Calculated properties

orthorhombic ordered CdS0.5Te0.5 (010) surface (#26), 15.0-Å-thick slab by GGA-PBEsol => surface energy 0.27 J/m²
orthorhombic LiO3 (010) surface (#44), 5.0-Å-thick slab by optB88-vdW (remark: doubtful: it includes the strain energy of another functional's geometry) => surface energy 0.69 J/m²